Calculated properties

the gas-phase ligand exchange SiH2Cl2 + Al(CH3)3 → SiH2ClCH3 + Al(CH3)2Cl by transition-state theory with Eckart tunneling on PBE0-D3(BJ)//ωB97X-D3(BJ) (remark: not checked against measurements) → decadic logarithm of the reaction rate constant in cm³ per molecule per second at 100 °C in the high-pressure limit -22.7, decadic logarithm of the reaction rate constant in cm³ per molecule per second at 200 °C in the high-pressure limit -21.0, decadic logarithm of the reaction rate constant in cm³ per molecule per second at 300 °C in the high-pressure limit -19.9, decadic logarithm of the reaction rate constant in cm³ per molecule per second at 400 °C in the high-pressure limit -19.1
gas-phase formation of W(NH<sub>2</sub>NH)Cl<sub>4</sub> and HCl from WCl<sub>5</sub> and N<sub>2</sub>H<sub>4</sub> by protonolysis by transition-state theory with Eckart tunneling on r2SCAN-D4//ωB97X-D3(BJ) (remark: the same calculation in ωB97M-V missed its lab check on rates; a lower saddle may exist; a far lower saddle may exist; overstated, as the saddle lies below the reactants; strong spin-orbit coupling is left out) → decadic logarithm of the reaction rate constant in cm³ per molecule per second at 100 °C in the high-pressure limit -10.6, decadic logarithm of the reaction rate constant in cm³ per molecule per second at 200 °C in the high-pressure limit -11.6, decadic logarithm of the reaction rate constant in cm³ per molecule per second at 300 °C in the high-pressure limit -12.3, decadic logarithm of the reaction rate constant in cm³ per molecule per second at 400 °C in the high-pressure limit -12.7
gas-phase reaction HfCpCl3 + Si(OH)(OSiH3)3 → Hf(OSi(OSiH3)3)CpCl2 + HCl, second reactant: a molecular model of a lone silanol; surface modeled: silica by transition-state theory with Eckart tunneling on ωB97M-V//ωB97X-D3(BJ) (remark: not checked against measurements; overstated, as the saddle lies below the reactants) → decadic logarithm of the reaction rate constant in cm³ per molecule per second at 100 °C in the high-pressure limit -16.9, decadic logarithm of the reaction rate constant in cm³ per molecule per second at 200 °C in the high-pressure limit -17.1, decadic logarithm of the reaction rate constant in cm³ per molecule per second at 300 °C in the high-pressure limit -17.2, decadic logarithm of the reaction rate constant in cm³ per molecule per second at 400 °C in the high-pressure limit -17.3
silylation channel of the gas-phase SiH(CH<sub>3</sub>)<sub>3</sub> + Si<sub>2</sub>H<sub>6</sub> reaction leading to CH<sub>3</sub>Si(CH<sub>3</sub>)<sub>2</sub>SiH<sub>3</sub> + SiH<sub>4</sub> by transition-state theory with Eckart tunneling on PW6B95-D3(BJ)//ωB97X-D3(BJ) (remark: not checked against measurements) → decadic logarithm of the reaction rate constant in cm³ per molecule per second at 100 °C in the high-pressure limit -49.9, decadic logarithm of the reaction rate constant in cm³ per molecule per second at 200 °C in the high-pressure limit -42.5, decadic logarithm of the reaction rate constant in cm³ per molecule per second at 300 °C in the high-pressure limit -37.6, decadic logarithm of the reaction rate constant in cm³ per molecule per second at 400 °C in the high-pressure limit -34.1
vapor-phase oxidative addition (OA) step RhCl(CO) + CH<sub>3</sub>CH<sub>2</sub>I → Rh(C<sub>2</sub>H<sub>5</sub>)ClI(CO) by transition-state theory with Eckart tunneling on ωB97M-V//ωB97X-D3(BJ) (remark: this method missed its lab check on rates; needs a change of spin, so may be far slower; overstated, as the saddle lies below the reactants; may be far slower at low pressure; backside and radical paths weren't searched) → log10 of the HPL rate coefficient (cm³ molecule⁻¹ s⁻¹) on the singlet PES at 100 °C -12.7, log10 of the HPL rate coefficient (cm³ molecule⁻¹ s⁻¹) on the singlet PES at 200 °C -13.2, log10 of the HPL rate coefficient (cm³ molecule⁻¹ s⁻¹) on the singlet PES at 300 °C -13.4, log10 of the HPL rate coefficient (cm³ molecule⁻¹ s⁻¹) on the singlet PES at 400 °C -13.6
the gas-phase abstraction RhCl(CO)2 + H → Rh(CO)2 + HCl by transition-state theory with Eckart tunneling on r2SCAN-D4//ωB97X-D3(BJ) (remark: not checked against measurements; in ωB97M-V at 300 °C it's limited by collisions, so only an upper bound; part of the path wasn't followed, so the barrier may be higher; overstated, as the saddle lies below the reactants) → decadic logarithm of the reaction rate constant in cm³ per molecule per second at 100 °C in the high-pressure limit -8.7, decadic logarithm of the reaction rate constant in cm³ per molecule per second at 200 °C in the high-pressure limit -8.6, decadic logarithm of the reaction rate constant in cm³ per molecule per second at 300 °C in the high-pressure limit -8.6, decadic logarithm of the reaction rate constant in cm³ per molecule per second at 400 °C in the high-pressure limit -8.5
gas-phase reaction Hf(N(CH3)2)4 + cyclo[NHSiH2NHSiH2] → Hf(NHSiH2NHSiH2N(CH3)2)(N(CH3)2)3, second reactant: a molecular model of a silazane ring of two Si; surface modeled: silicon nitride by transition-state theory with Eckart tunneling on r2SCAN-D4//ωB97X-D3(BJ) (remark: not checked against measurements; a structure keeps a stray imaginary mode; overstated, as the saddle lies below the reactants) → decadic logarithm of the reaction rate constant in cm³ per molecule per second at 100 °C in the high-pressure limit -9.6, decadic logarithm of the reaction rate constant in cm³ per molecule per second at 200 °C in the high-pressure limit -10.1, decadic logarithm of the reaction rate constant in cm³ per molecule per second at 300 °C in the high-pressure limit -11.1, decadic logarithm of the reaction rate constant in cm³ per molecule per second at 400 °C in the high-pressure limit -11.9
gas-phase formation of SiF<sub>3</sub>I and HF from SiF<sub>4</sub> and HI by protonolysis by transition-state theory with Eckart tunneling on PBE0-D3(BJ)//ωB97X-D3(BJ) (remark: the same calculation in ωB97M-V missed its lab check on rates) → decadic logarithm of the reaction rate constant in cm³ per molecule per second at 100 °C in the high-pressure limit -35.4, decadic logarithm of the reaction rate constant in cm³ per molecule per second at 200 °C in the high-pressure limit -30.5, decadic logarithm of the reaction rate constant in cm³ per molecule per second at 300 °C in the high-pressure limit -27.3, decadic logarithm of the reaction rate constant in cm³ per molecule per second at 400 °C in the high-pressure limit -25.0
gas-phase oxygen atom transfer (OAT) reaction of RhCl₃ with N₂O forming RhOCl₃ and N₂ by transition-state theory with Eckart tunneling on r2SCAN-D4//ωB97X-D3(BJ) (remark: the same calculation in ωB97M-V missed its lab check on rates; a ground state's spin is unsure) → decadic logarithm of the reaction rate constant in cm³ per molecule per second at 100 °C in the high-pressure limit -21.5, decadic logarithm of the reaction rate constant in cm³ per molecule per second at 200 °C in the high-pressure limit -19.6, decadic logarithm of the reaction rate constant in cm³ per molecule per second at 300 °C in the high-pressure limit -18.3, decadic logarithm of the reaction rate constant in cm³ per molecule per second at 400 °C in the high-pressure limit -17.4
the gas-phase reaction SiCl3(CH2CH2CH3) + cyclo[NHSiH2NHSiH2] → SiCl2(CH2CH2CH3)(cyclo[NSiH2NHSiH2]) + HCl, second reactant: a molecular model of a silazane ring of two Si; surface modeled: silicon nitride by transition-state theory with Eckart tunneling on PW6B95-D3(BJ)//ωB97X-D3(BJ) (remark: not checked against measurements; a structure keeps a stray imaginary mode; part of the path wasn't followed, so the barrier may be higher) → decadic logarithm of the reaction rate constant in cm³ per molecule per second at 100 °C in the high-pressure limit -22.7, decadic logarithm of the reaction rate constant in cm³ per molecule per second at 200 °C in the high-pressure limit -21.3, decadic logarithm of the reaction rate constant in cm³ per molecule per second at 300 °C in the high-pressure limit -20.4, decadic logarithm of the reaction rate constant in cm³ per molecule per second at 400 °C in the high-pressure limit -19.7
gas-phase protolysis RuCp2 + HI → RuCpI + CpH by transition-state theory with Eckart tunneling on r2SCAN-D4//ωB97X-D3(BJ) (remark: the same calculation in ωB97M-V missed its lab check on rates) → decadic logarithm of the reaction rate constant in cm³ per molecule per second at 100 °C in the high-pressure limit -28.7, decadic logarithm of the reaction rate constant in cm³ per molecule per second at 200 °C in the high-pressure limit -24.3, decadic logarithm of the reaction rate constant in cm³ per molecule per second at 300 °C in the high-pressure limit -22.1, decadic logarithm of the reaction rate constant in cm³ per molecule per second at 400 °C in the high-pressure limit -20.7
the gas-phase addition MoO2I2 + Si2H6 → MoO(SiH3O)(SiH3)I2 by transition-state theory with Eckart tunneling on ωB97M-V//ωB97X-D3(BJ) (remark: not checked against measurements; may be far slower at low pressure) → decadic logarithm of the reaction rate constant in cm³ per molecule per second at 100 °C in the high-pressure limit -32.9, decadic logarithm of the reaction rate constant in cm³ per molecule per second at 200 °C in the high-pressure limit -29.1, decadic logarithm of the reaction rate constant in cm³ per molecule per second at 300 °C in the high-pressure limit -26.6, decadic logarithm of the reaction rate constant in cm³ per molecule per second at 400 °C in the high-pressure limit -24.8